DFT results

Crystal	Case	Functional	Remark	FS energy vs. lone neutral passivated center and NH3(g) [eV]
a Si dangling bond (backed by three O) near the interface of SiO2 on Si0.75Ge0.25(110) strained to Si	4.3 Å into the amorphous SiO2 from interface 2, total charge 0, reaction: Si-H + NH3 → Si-NH2 + H2	r2SCAN+rVV10	one path at one site in one model; an end point may not be fully relaxed; may include a change elsewhere in the stack; the path dips below its end; not checked against measurements	-0.28